Calculated properties

compound  symmetry  method  atomic volume [Å³/atom]
HgHf2Ti  P4/mmm, no. 123  DFT-r2SCAN  20.3